Calculated properties

Crystal, Space group, System, Theory, Remark, Result
orthorhombic GeO8Si2Ti, "Immm, #71", "F_O (next to 2 Si and 1 Ti), 1 in 24", r2SCAN, -, net spin moment of the cell 0.999 μB; largest spin moment on one atom 0.316 μB
monoclinic Fe2GeSi, "P2_1, #4", -, PBE, -, density of states within about 0.2 eV of the Fermi level 0.853 states/eV per atom; spin polarisation near the Fermi level -63.91 %; largest spin moment on one atom 1.097 μB
L12 Pd3Sn(111) surface, "Pm-3m, #221", 4.7 Å film, PBE, -, work function 4.85 eV
monoclinic zirconium hafnium oxide (ZrHf3O8), "P2/m, #10", "F_O (site 3 of 4), 1 in 16", PBE, -, net spin moment of the cell 1 μB; largest spin moment on one atom 0.186 μB
monoclinic indium gallium oxide (InGaO3), "Cm, #8", "V_Ga^0 (4-fold site), 30-atom cell", PBEsol, -, net spin moment of the cell 3 μB; largest spin moment on one atom 0.564 μB
MoAs2, C2/m, "(100) surface, 15.8 Å film", LDA, -, density of states within about 0.2 eV of the Fermi level 0.518 states/eV per atom
trigonal C2HfSi, "P3m1, #156", "V_Hf^0 (site 1 of 3), 36-atom cell", HSE06, "doubtful: the moment doesn't fit the electron count, so bands are partly filled on this k-mesh", calculated widest gap near the Fermi level 0.294 eV; calculated gap between filled and empty levels 0.000 eV; net spin moment of the cell 1 μB; largest spin moment on one atom 0.405 μB
monoclinic Bi2InSbSe3Te3, "Cm, #8", "2D sheet, 1 layer", LDA, doubtful, ionization energy 5.62 eV
orthorhombic Bi4BrCl3O4, "Amm2, #38", "2D sheet, 1 layer", PBE+D3, -, electron affinity 4.69 eV
monoclinic AlBGaP3, "Pm, #6", -, PBE, -, volume 17.5 Å³/atom
CoFe, Cmmm, "(010) surface, 10.0 Å film", EAM (force field), -, surface energy 1.78 J/m2
tetragonal rubidium potassium chloride (RbKCl2), "P4/mmm, #123", "(110)-oriented surface, 9.8 Å film", PBE, -, ionization energy 6.05 eV